r²SCAN with half a core hole predicts that an O atom (neighbours Ga at 1.81 Å (which has 4 O), Zn at 1.94 Å (4 O), In at 2.01 Å (5 O)) in amorphous In-Ga-Zn oxide (In:Ga:Zn = 1:4:1) (defect-free, quenched sample 3, 1 eV broadening, energy scale calibrated to ZnO's measured peak) (remark: such values missed their lab check; a learned potential made the glass) has an O K-edge absorption onset at a cross section of 0.25 Mb of 531.92 eV, an O K-edge XAS centroid (528–548 eV) of 539.18 eV, an oxygen K-edge absorption peak energy (1st of 2 peaks) of 536.0 eV and an O K-edge XAS peak position (peak 2 of 2) of 539.4 eV.
r²SCAN with half a core hole predicts that an O atom (neighbours Ga at 1.86 Å (which has 4 O), Zn at 2.00 Å (4 O), Zn at 2.01 Å (4 O), Zn at 2.15 Å (4 O)) in non-crystalline Ga-Zn oxide of metal composition Ga:Zn = 2:1 (defect-free quenched model 8 in its rearranged, lower-energy state, convolved with a 1 eV broadening function, energy axis calibrated on the observed ZnO peak) (remark: such values missed their lab check; a learned potential made the glass) has an O K-edge absorption onset at a cross section of 0.25 Mb of 532.72 eV, an O K-edge XAS centroid (528–548 eV) of 538.92 eV and a position of the only O K-edge absorption peak of 538.1 eV.